Compound  Symmetry  Functional  Electric field gradient (EFG) Vzz at rubidium nuclei [×10²¹ V/m²]  η of the EFG at Rb  Magnitude of CQ(Rb) [MHz]  Highest-frequency Rb NQR line [MHz]
Rb2Ce3S6  C2/m  r²SCAN+rVV10  -4.56  0.01  14.7  7.36